With rev-vdW-DF2//r²SCAN+rVV10, we obtain for the ligand transfer F* + TiCl4 → Cl* + TiFCl3, which hands Cl to the added Zn atom (originally bonded to 5 F) on (110) ZnF2 with one additional ZnF2 unit (surface unit cell of 1.65 nm²) (remark: not checked against measurements) an E(most strongly bound state found) − E(separated reactants) of -1.63 eV.